Calculated properties

## gaseous Au(OH)⁻, doublet, anion of: hydroxogold
ωB97X-D3(BJ) results
zero point energy (ZPE): 0.309 eV

## amorphous In-Ga-Zn-O (In:Ga:Zn = 10:1:1), In atom (bonded to 6 O at 2.17 to 2.45 Å), pristine, quenched model 4
r2SCAN with semicore states results
remark: such values missed their lab check, which had only other elements; a learned potential made the glass
¹¹⁵In nuclear quadrupole coupling constant (C_Q): -149 MHz

## H-covered Ru(0001) (θ = 1 ML, fcc sites), surface Ru atom (bonded to 3 H and 9 Ru, and to N of the adsorbate; 0.1 Å above the adsorbate-free surface's top heavy atom) beside intact adsorbed 1,2,4-triazole, surface coverage 0.99 nm⁻²
r2SCAN+rVV10 results
shortest Ru–H bond length: 1.93 Å
largest bonded Ru–H distance: 1.97 Å
lower end of the Ru–Ru bond-length range: 2.70 Å
longest Ru-Ru bond distance: 2.72 Å
Ru(surface)-N(adsorbate) bond distance: 2.36 Å

## Al3Sc (Pm-3m, No. 221), Nb_Sc at the (111) SISF, rigid-body shift (1/3)[-1-12]
r2SCAN meta-GGA results
Bader charge of Nb at the site nearest the fault plane: -0.11 e
dNN(Nb), site closest to fault plane: 2.828 Å
Q_Bader(Nb), far from the fault: -0.15 e
nearest-neighbor distance of Nb far from the fault: 2.863 Å
relaxation volume far from the fault: -7.0 Å^3

## AlH2(acac) adsorbate on Rh(111), acac: acetylacetonate
rev-vdW-DF2 results
remark: this method missed its lab check; some starts fell apart, so it may be short-lived
binding energy to the surface (negative if bound): -2.59 eV
E_f (vs. Al(s), CH4(g), H2O(g), H2(g)): 1.64 eV

## GaN (wurtzite), Lu content 41.7% of cation sites, 0 GPa, Ga28Lu20N48 quasirandom supercell, single configuration
r2SCAN meta-GGA results
remark: not checked against measurements
kt2 (electromechanical coupling): 12.0 %

## amorphous In-Ga-Zn oxide (In:Ga:Zn = 3:1:1), H atom (neighbours Ga at 1.66 Å (which has 4 O), In at 2.03 Å (4 O), In at 2.37 Å (5 O); nearest O at 2.18 and 2.44 Å) at an O vacancy holding one H (charge -1; as H on metal; the missing O was bonded to 3 In and 1 Ga; nearest metals Ga at 1.4 Å, In at 2.0 Å, In at 2.5 Å, In at 3.6 Å and Ga at 3.9 Å)
r2SCAN meta-GGA results
remark: such values missed their lab check, which had only other elements; a learned potential made the glass; metals trap two of the electrons, and in HSE06 such forms are almost never as stable as charge +1
quadrupolar coupling C_Q(²H): 0.041 MHz
EFG tensor asymmetry: 0.50

## interstitial O in amorphous In-Ga-Zn oxide (In:Ga:Zn = 4:2:3), at a site where it rests at charge 0 as a peroxide ion, with O bonded to Ga at 1.96 Å, Zn at 2.07 Å, and O bonded to Zn at 2.19 Å, In at 2.29 Å, In at 2.37 Å
HSE06 hybrid DFT results
remark: a learned potential made the glass; not checked against measurements, and a related check on crystals missed; one site in one model
(0/−2) thermodynamic transition level above the valence band edge: 1.80 eV